First-principles data

We ran r2SCAN on the (100) surface of MnCo4 (I4/m) (8.2 Å film) and found that its density of electronic states g(E) within roughly 0.2 eV on either side of the Fermi level is 0.710 states/eV per atom, its spin polarization P close to the Fermi level is -61.57 % and its maximum spin magnetic moment on a single atom is 3.943 μ_B.